r²SCAN+U gives Sr6UO8 (space group Fm-3m) an average on-site force constant of Sr of 117 N/m, an average on-site force constant of U of 370 N/m and an average on-site force constant of O of 101 N/m.
DFT (r2SCAN) gives Ag6AlF12 (space group R-3) a single-axis rms displacement u_rms (Ag, 0 K) of 0.045 Å, a single-axis rms displacement u_rms (Al, 0 K) of 0.049 Å and a single-axis rms displacement u_rms (F, 0 K) of 0.075 Å.
DFT (r2SCAN) gives NaGdGeO4 (space group Pnma) (for T = 300 K) a lattice component of thermal conductivity (κl) of 3.8 W/(m K), an isotope-pure lattice thermal conductivity (LTC) of 3.9 W/(m K), a phonon thermal conductivity κph in grains of size 100 nm of 2.7 W/(m K), a lattice thermal diffusivity αL of 1.7 mm²/s, a ρc_v of 2.28 MJ/(m³ K) and a heat-capacity-weighted mean anharmonic linewidth relative to frequency (%) of 2.3.
HSE06 + spin-orbit coupling predicts that electrons in BiZnO3 (space group R3) has a peak thermoelectric power factor per relaxation time at 300 K of 4.1 ×10¹⁰ W/(m K² s), a peak thermoelectric power factor per relaxation time at 600 K of 12 ×10¹⁰ W/(m K² s) and a peak thermoelectric power factor per relaxation time at 900 K of 20 ×10¹⁰ W/(m K² s).